Compound, Space group, Case, Method, Result
lanthanum beryllium aluminum sulfide La₃BeAlS₇, "P6₃, hexagonal", hydrogen at an interstitial site, r²SCAN with HSE06 band edges, charge-state transition level (+/-) referenced to the VBM 1.78 eV; charge-state transition level (+/-) under the CBM 1.23 eV
ScV₀.₂₅As₀.₇₅O₄, "I4₁/amd, tetragonal", random alloy, r2SCAN meta-GGA, V/N 11.6 A^3/atom